* wurtzite zinc monoxide, zinc-site palladium (PdZn), charge 0, spin 1, about Cs symmetry, nucleus: Zn with 4 O at 1.96 to 1.99 Å, 3.12 Å from the atom with the most spin, mean of 2 alike: HSE06 hybrid DFT (remark: the isotropic part lacks core polarization) isotropic ⁶⁷Zn hyperfine coupling a -1.87 MHz, axial ⁶⁷Zn hyperfine coupling b (A∥ = a + 2b) -0.19 MHz